Calculated properties

[AM05] Nb2NiBi (P2_1/m, monoclinic), +0.5% isotropic strain within the (010) plane: density of states within about 0.2 eV of the Fermi level = 0.847 states/eV per atom